Calculated properties

orthorhombic TiHfCN (#25), Sn_{Ti} (next to 2 C and 4 N), sublattice concentration 1/8 by PBEsol => substitution energy E_sub 5.68 eV
monoclinic ScBi2AlO6 (#14), Cd_{Bi}, sublattice concentration 1/8 by r2SCAN+rVV10 (remark: doubtful: it includes the strain energy of another functional's geometry) => substitution energy E_sub 0.97 eV